Simulation summary

Compound & Space group & Case & Theory & Remark & Surface energy [J/m2] \\
\hline
YbMn$_{2}$Ge$_{2}$ (ytterbium manganese germanide) & I4/mmm & (100) surface plane, 5.8-Å-thick slab & r2SCAN meta-GGA & doubtful: it includes the strain energy of another functional's geometry & 1.50 \\
Al$_{2}$PdPt$_{2}$Zr$_{3}$Mg(010) & Amm2 & 6.2-Å-thick slab & BEEF-vdW & - & 2.02 \\
Cr$_{2}$SbTe$_{6}$(11-20) & P-31m & 3.5-Å-thick slab & GGA-PBEsol & not the ground state & 0.50 \\
CaNbO$_{4}$ (calcium niobium oxide) & P-1 & (110) surface plane, 7.5-Å-thick slab & GGA-PBEsol & - & 0.58 \\
YVGe & P4/nmm & (100) surface, 3.9 Å film & DFT-LDA & doubtful: it includes the strain energy of another functional's geometry & 1.89 \\
RuCoAl intermetallic & Cmcm & (001) surface plane, 10.6-Å-thick slab & GGA-PBEsol & - & 2.08 \\
PbCs$_{2}$F$_{2}$Cl$_{2}$(100) & I4/mmm & 12.2-Å-thick slab & MS-B86bl & doubtful: it includes the strain energy of another functional's geometry & 0.13 \\
Zn$_{2}$Hg$_{2}$S$_{3}$Te(11-20) & P3m1 & 6.1-Å-thick slab & r2SCAN+D4 & doubtful: it includes the strain energy of another functional's geometry & 0.28 \\
corundum-type V$_{2}$O$_{3}$(10-11) & - & 4.0-Å-thick slab & r2SCAN meta-GGA & - & 1.67 \\
Ir$_{3}$Co intermetallic & P-6m2 & (11-20) surface plane, 6.7-Å-thick slab & MACE-MPA-0 (machine-learned potential) & - & 2.65 \\
Ti5Ru6As & Immm & (001) surface, 6.4 Å film & GGA-PBEsol & - & 2.93 \\
Ru2PtNiAl4 & P4mm & (110) surface, 10.6 Å film & MACE-MPA-0 (machine-learned potential) & - & 1.76 \\
PtAgCu2 & I4/mmm & (100) surface, 4.0 Å film & r2SCAN meta-GGA & - & 1.43 \\
KScSe$_{2}$ (potassium scandium selenide) & R3m & (11-20) surface plane, 5.9-Å-thick slab & HSE06 hybrid DFT & - & 0.57 \\
Cd$_{3}$Mg$_{2}$S$_{4}$Te(11-20) & R3m & 4.2-Å-thick slab & HSE06 hybrid DFT & - & 0.31 \\
SnGeSeTe(010) & R3m & 8.3-Å-thick slab & AM05 & doubtful: it includes the strain energy of another functional's geometry & 0.28 \\
ZnBaOS(110) & Pca2$_{1}$ & 10.2-Å-thick slab & HSE06 hybrid DFT & - & 0.43 \\
BaLaAu$_{2}$Sn$_{2}$ intermetallic & P-3m1 & (11-20) surface plane, 9.6-Å-thick slab & r2SCAN meta-GGA & - & 0.81 \\
Hf$_{6}$C$_{3}$N$_{2}$O(100) & C2/m & 13.7-Å-thick slab & SevenNet-0 (machine-learned potential) & - & 1.58 \\
FeCoPt & Imm2 & (100) surface, 5.3 Å film & r2SCAN meta-GGA & doubtful: it includes the strain energy of another functional's geometry & 2.06 \\
Ta$_{2}$Co$_{3}$Sn intermetallic & P6$_{3}$/mmc & (10-10) surface plane, 8.6-Å-thick slab & GGA-PBEsol & - & 3.02 \\
TaNb$_{9}$ intermetallic & P4/mmm & (110) surface plane, 6.9-Å-thick slab & r2SCAN meta-GGA & - & 2.27 \\
ZnCu$_{2}$SiS$_{3}$Te(010) & Cm & 3.8-Å-thick slab & r2SCAN meta-GGA & - & 0.48 \\
V5MoMn4 & P4/mmm & (101) surface, 5.6 Å film & r2SCAN meta-GGA & - & 3.58 \\